Ga3Al3B2P8 [#160] / PBEsol / shear modulus (Hill average): 55.08 GPa / Young's modulus (Hill average): 138.6 GPa / elastic constant C11: 167.7 GPa / elastic constant C12: 55.83 GPa
(11-20)-oriented MgCdSTe surface [#160], 6.5 Å thick film / r2SCAN / electron affinity: 3.46 eV
Zr8Zn3CdO2 (zirconium zinc cadmium oxide) [#1] / HSE06 / density of states within about 0.4 eV of the Fermi level: 0.526 states/eV per atom / energy of mixing from Zr4Zn2O and Zr4Cd2O in the C2/m structure: 9.496 meV/atom
Y8FeSb3Se4 [#166] / SevenNet-l3i5 (machine-learned potential) / volume: 27.0 Å³ per atom
Hf-Ta-Fe compound HfTaFe4 [#216] / rev-vdW-DF2 / density of states within about 0.4 eV of the Fermi level: 1.127 states/eV per atom / spin polarisation near the Fermi level: -19.81 % / largest spin moment on one atom: 1.586 μB
Hf-Ru-Au compound Hf2RuAu6 [#12], (001) facet, 12.4 Å thick film / HSE06 / calculated band gap: 0.00 eV
Ti5VN3 [Cmmm] / vdW-DF-cx / density of states within about 0.4 eV of the Fermi level: 0.558 states/eV per atom
Pt-Au-Pd compound Pt2AuPd5 [#139] / EAM (force field) / elastic constant C44: 72.23 GPa / highest zone-centre vibration of the computed cell: 215.2 cm⁻¹ / Poisson's ratio (Hill average): 0.390 / longitudinal speed of sound in a polycrystal: 4.366 km/s / transverse speed of sound in a polycrystal: 1.856 km/s / elastic Debye temperature: 253.7 K
La-Pd-Zn-Sn compound La2Pd3ZnSn4 [#21], Al-for-Sn substitution (Al(Sn)) (site 1 of 3), 1/12 substitution / SG4 / substitution energy: -0.08 eV
Mg3Sc4Rh [P4/mmm], (110) surface, 11.5 Å film / r2SCAN (remark: doubtful: the cells may be in different spin or electronic states, so their differences needn't come from the stated change) / density of states within about 0.2 eV of the Fermi level: 0.790 states/eV per atom / spin polarisation near the Fermi level: -1.02 %
Ti2NbSi2 (titanium niobium silicide) [#127], neutral Nb-site vacancy (V(Nb)), vs. pure elements, 30 atoms/cell / SevenNet-0 (machine-learned potential) / formation energy: 2.31 eV
Ag-Cu compound AgCu7 [#65], neutral Ag-site vacancy (V(Ag)), 32-atom cell, Cu-rich growth conditions / BEEF-vdW (remark: doubtful: it includes the strain energy of another functional's geometry) / formation energy: 0.93 eV
Ru-Ir-Cu-Al compound RuIrCuAl [#99], Ag-for-Cu substitution (Ag(Cu)), 1/8 substitution / r2SCAN / density of states within about 0.4 eV of the Fermi level: 0.689 states/eV per atom
Co-Ni compound CoNi4 [#87], (101) facet, 8.8 Å thick film / EAM (force field) / surface energy: 2.73 J/m²
Pt5CuP [P4/mmm], neutral Cu-on-Pt antisite (11-fold site), 28-atom cell / PBEsol / density of states within about 0.4 eV of the Fermi level: 0.719 states/eV per atom
CsAlTe2 (cesium aluminum telluride) [#15], P-for-Te substitution (P(Te)), 1/24 substitution / HSE06 / lattice constant a: 8.424 Å / lattice constant b: 13.50 Å / lattice constant c: 6.530 Å / mean distance from the doped site to its 2 nearest neighbours: 2.355 Å / change in volume per atom: -0.519 %